Calculated properties

Q: What does r2SCAN on HSE06 geometries give for the V(O)–V(Hf) center in o-hafnium dioxide [Pca21] (charge -1, spin 1/2, on the O site with 3 Hf at a mean 2.10 Å, about C1 symmetry, nucleus: Hf with 7 O at 2.08 to 2.23 Å, 2.08 Å from the atom with the most spin) (remark: this charge is never the stable one; the electron may be partly the host's own)?
A: The site spin magnetisation (Voronoi-cell integration) is -0.006 electrons.

Task: estimate the PBEsol on HSE06 geometries result for the Fe(i)–Ga(Si) center in elemental silicon (charge +1, spin 2, about Cs symmetry, nucleus: Fe with 1 Ga at 2.43 Å and 9 Si at 2.46 to 2.89 Å, part of the defect and with the most spin).
Answer: site spin magnetisation (Voronoi-cell integration) 2.368 electrons

Q: What does DD-PBE0 on HSE06 geometries give for Ni(Si) in 4H-carborundum [P63mc] (4H polytype, charge -1, spin 3/2, on the hexagonal site of Si, about C3v symmetry, nucleus: Ni with 4 C at 1.97 to 1.99 Å, part of the defect and with the most spin)?
A: The site spin magnetisation (Voronoi-cell integration) is 1.625 electrons.

Q: What does HSE06 give for Ga(Si) in α-quartz silicon(IV) oxide (charge 0, spin 1/2, about C1 symmetry, nucleus: Si with 4 O at 1.59 to 1.69 Å, 1.69 Å from the atom with the most spin) (remark: HSE06, which gave the structure, may spread the hole too far)?
A: The site spin magnetisation (Voronoi-cell integration) is -0.010 electrons, the site-projected net spin of s character (PAW sphere) is -0.004 electrons, the p-orbital spin population in the atom's PAW sphere is -0.010 electrons and the Nd↑ − Nd↓ in the atom's PAW sphere is -0.001 electrons.

Task: estimate the DD-PBE0 on HSE06 geometries result for P on Si's site next to interstitial H in zinc-blende SiGe [F-43m] (an ordered alloy, charge +1, spin 1/2, about C3v symmetry, nucleus: Si with 4 Ge at 2.38 to 2.40 Å, 6.57 Å from the atom with the most spin, mean of 3 alike) (remark: this charge is never the stable one).
Answer: site spin magnetisation (Voronoi-cell integration) 0.009 electrons

Q: What does r2SCAN on HSE06 geometries give for the F(i)–V(Ge) center in germanium (at the measured lattice, charge -2, spin 1/2, about C1 symmetry, nucleus: Ge with 4 Ge at 2.45 to 2.49 Å, 7.57 Å from the atom with the most spin) (remark: probably depends on the cell's size; sensitive to the k-mesh)?
A: The site spin magnetisation (Voronoi-cell integration) is 0.033 electrons.

Q: What does DD-PBE0 on HSE06 geometries give for the O(i)–Si(In) center in c-indium sesquioxide (charge +2, spin 1/2, on the In site with 6 O at a mean 2.19 Å, about C1 symmetry, nucleus: In with 6 O at 2.07 to 2.49 Å, 3.09 Å from the atom with the most spin)?
A: The site spin magnetisation (Voronoi-cell integration) is 0.002 electrons.

Task: estimate the DD-PBE0 on HSE06 geometries result for F(As) in gallium monoarsenide (charge +1, spin 1/2, about Cs symmetry, nucleus: Ga with 4 As at 2.45 to 2.47 Å, 4.06 Å from the atom with the most spin) (remark: this charge is never the stable one).
Answer: site spin magnetisation (Voronoi-cell integration) 0.021 electrons

Task: estimate the r2SCAN on HSE06 geometries result for the V(O)–Cl(O) center in monoclinic zirconium oxide (charge -2, spin 1/2, on the O site with 4 Zr at a mean 2.21 Å and the O site with 3 Zr at a mean 2.09 Å, about C1 symmetry, nucleus: O with 4 Zr at 2.14 to 2.30 Å, 2.3 Å from the atom with the most spin).
Answer: site spin magnetisation (Voronoi-cell integration) 0.034 electrons

Q: What does HSE06 give for Au(i) in β-trisilicon tetranitride [P63/m] (charge 0, spin 1/2, about C3h symmetry, nucleus: Au with 9 N at 2.54 to 2.88 Å and 3 Si at 2.70 Å, part of the defect and with the most spin)?
A: The site spin magnetisation (Voronoi-cell integration) is 0.445 electrons, the site-projected net spin of s character (PAW sphere) is 0.379 electrons, the p-orbital spin population in the atom's PAW sphere is 0.002 electrons and the Nd↑ − Nd↓ in the atom's PAW sphere is -0.003 electrons.

Task: estimate the HSE06 result for Mg(Ga) in monoclinic gallia (charge +1, spin 1, on the Ga site with 6 O at a mean 2.00 Å, about C1 symmetry, nucleus: Ga with 4 O at 1.82 to 1.90 Å, 4.3 Å from the atom with the most spin, mean of 2 alike).
Answer: site spin magnetisation (Voronoi-cell integration) -0.004 electrons, site-projected net spin of s character (PAW sphere) -0.002 electrons, p-orbital spin population in the atom's PAW sphere -0.004 electrons and Nd↑ − Nd↓ in the atom's PAW sphere 0.002 electrons

Task: estimate the DD-PBE0 on HSE06 geometries result for Cu(Hf) in ordered Hf0.5Zr0.5O2 [Pc] (polar orthorhombic phase, Hf and Zr in alternate (001) planes, charge +2, spin 3/2, about C1 symmetry, nucleus: Hf with 7 O at 2.04 to 2.21 Å, 3.64 Å from the atom with the most spin) (remark: a lower, rearranged state exists).
Answer: site spin magnetisation (Voronoi-cell integration) -0.018 electrons

Task: estimate the r2SCAN on HSE06 geometries result for Al(Ti) in rutile titanium(IV) oxide (charge +1, spin 1, about Cs symmetry, nucleus: O with 2 Ti at 1.90 to 2.01 Å and 1 Al at 1.91 Å, 2.68 Å from the atom with the most spin).
Answer: site spin magnetisation (Voronoi-cell integration) 0.059 electrons